First-principles data

gaseous SeF2 (name: selenium difluoride) was studied in ωB97X-D3(BJ), where its Se–F distance (center to ligand) equals 1.732 Å and its bond angle ∠(F–Se–F) equals 96 degrees.
Within ωB97X-D3(BJ), gaseous SeF6 (name: selenium hexafluoride) is found to have a Se–F distance (center to ligand) of 1.691 Å, a smallest F–Se–F bond angle of 90 degrees and a maximum F-Se-F angle of 180 degrees.